DFT results

Within BSE on r2SCAN, BiOS (space group Cmce) is found to have a linear dichroism of the S K edge of 0.45 Mb and a depth of the S K edge's first peak under the conduction band by the Bethe-Salpeter equation of 0.4 eV. LaIrP (space group I41md) was studied in r2SCAN, where its volume equals 20.6 Å³ per atom. Within HSE06, cubic perovskite CaSnO3 (space group Pm-3m, No. 221) is found to have a computed least direct gap of 4.57 eV. Within r2SCAN, chalcopyrite ZnSiAs2 is found to have a lattice thermal conductivity in its best direction at 300 K by the Boltzmann equation in r2SCAN of 22.53 W/(m K). ZnBeTe2 (space group I-42d, No. 122) (carriers: electrons) was studied in full matrix elements in PBEsol, on HSE06's bands, where its electron mobility from full matrix elements equals 190 cm²/(V s). LaBiO3 (space group R3c, No. 161) was studied in r2SCAN, where its energy of formation equals -2.45 eV per atom. Ba7In3O2 (space group Cmmm, No. 65) was studied in r2SCAN+rVV10, where its width of the hyperbolic range of photon energy equals 0.00 eV, its chroma C* equals 1, its lightness L* equals 75, its redness a* equals 0.00, its yellowness b* equals 1 and its least plasma energy over polarisations equals 1.28 eV. The (102) surface plane of beta-TiCu3 was studied in r2SCAN, where its work function equals 4.33 eV. Within r2SCAN, the (110) surface plane of Ta3W4 (space group I4/mmm, No. 139) is found to have a surface energy of 3.18 J/m². NdFe4Sb12 (space group Im-3, No. 204) was studied in r2SCAN, where its density equals 7.86 g/cm³, its energy above competing phases equals 63 meV/atom and its states at Fermi level equals 0.21 per eV per atom. MnNiAs (space group P-62m, No. 189) was studied in r2SCAN, with independent particles, where its film's extinction coefficient k at 193 nm equals 1.95, its film's refractive index n at 193 nm equals 2.08 and its thickness for an optical density of 3 at 193 nm equals 54 nm. Within r2SCAN, La3YO (space group Pm-3m, No. 221) is found to have a resistivity at 300 K of a square wire 8 nm wide in r2SCAN, with any correction for spin-orbit coupling of 56.0 μΩ cm, a Drude lifetime of the electrons at 300 K in r2SCAN, with any correction for spin-orbit coupling of 8.0 fs, a phonon-limited resistivity at 77 K by Ziman's formula in r2SCAN, with any correction for spin-orbit coupling of 7.81 μΩ cm, a plasma energy in r2SCAN, with any correction for spin-orbit coupling of 4.02 eV, a rise of the phonon-limited resistivity with temperature at 300 K of 0.346 % per K and a ratio of the highest to the lowest resistivity by direction in r2SCAN, with any correction for spin-orbit coupling of 1.00. Within r2SCAN+rVV10, Sc11Nb3O24 (space group P1, No. 1) is found to have a bulk modulus of 185 GPa. Within r2SCAN+rVV10, BaInAs (space group P4/nmm, No. 129) is found to have a net moment of 0.00 μB per atom. Within r2SCAN, the (11-21) surface of La2Zn3Al6 (space group P-62m) is found to have a surface energy of 1.19 J/m². The (103) surface plane of BaZnSb2 (space group I4/mmm, No. 139) was studied in r2SCAN, where its surface energy equals 0.45 J/m². Within the Bethe-Salpeter equation for an X-ray absorption spectrum (on r2SCAN's bands), SbI3Br2Cl6 (space group P-1, No. 2) (remark: at one of Cl's 3 sites) is found to have a cross-section at the first peak of the Cl K edge by the Bethe-Salpeter equation of 0.20 Mb. Within r2SCAN+U, BaMnV2O8 (space group C2/m) is found to have a shear modulus of 36 GPa and a Young's modulus of 89 GPa. InGeTe (space group R-3m, No. 166) was studied in r2SCAN, where its shear modulus equals 14 GPa and its Young's modulus equals 35 GPa. Within vdW-DF-cx, Au3In2 (space group P-3m1) is found to have an energy of formation of -0.15 eV per atom. Within G0W0 from r2SCAN, W5Si3N (space group P63/mcm, No. 193) (start: r²SCAN) is found to have a lifetime of electrons at 2 eV by G0W0 of 5.7 fs, an inelastic mean free path of electrons at 2 eV by G0W0 of 1.6 nm, a lifetime of holes at 2 eV by G0W0 of 6.2 fs, an inelastic mean free path of holes at 2 eV by G0W0 of 2.1 nm and an inelastic mean free path of electrons at 5 eV by G0W0 of 0.6 nm. Within HSE06, Ca2BiF (space group Cmcm, No. 63) is found to have a volume of 25.4 Å³ per atom. Within anisotropic Eliashberg theory in r2SCAN, Zr3Ru4In (space group Im-3m, No. 229) (spin-orbit: if heavy) is found to have a superconducting temperature by anisotropic Eliashberg theory in r2SCAN, with any correction for spin-orbit coupling of 0.0 K. Ti4SnSi3 (space group P21/m, No. 11) was studied in r2SCAN, where its density equals 5.07 g/cm³, its energy above competing phases equals 138 meV/atom, its cohesive energy equals 5.08 eV/atom and its states at Fermi level equals 0.30 per eV per atom.